{"compound": "MgLu2B6", "space_group": "P6/mmm", "system": "P6/mmm order with 33% unlike pairs", "method": "r2SCAN+SOC", "remark": "doubtful: it includes the strain energy of another functional's geometry", "formation energy [eV per atom]": -0.6}